Simulation summary

Mn in place of Ru at the Σ = 9 (221) symmetric tilt grain boundary (tilt axis [1-10]) in CsCl-type RuAl, optimal segregation site, A = 0.80 nm² per solute atom
functional: DFT-r2SCAN
solute-to-nearest-Al distance for the Mn solute: 2.63 angstrom
solute-to-nearest-Ru distance for the Mn solute: 2.70 angstrom
Bader charge of solute Mn: 0.31 e
magnetic moment of the Mn solute (Hirshfeld): 3.49 μ_B
Voronoi polyhedral volume of the Mn solute atom: 14.5 Å³